Computed values

At the HSE06 level, LaNdMn2As2Te2 in Pmm2 (remark: 4f levels left out) shows a calculated smallest direct band-gap energy Eg,dir of 0.72 eV and a calculated SOC-corrected band gap of 0.58 eV.
At the r2SCAN+rVV10 level, SnBaSb2S6 in C2/c shows a calculated smallest direct band-gap energy Eg,dir of 1.67 eV.